Calculated properties

- ZrTiCo2Sb2 in P-4m2: PET-OMat-S (machine-learned potential) energy relative to the composition-weighted average of TiCoSb and ZrCoSb in their F-43m forms 15.57 meV atom⁻¹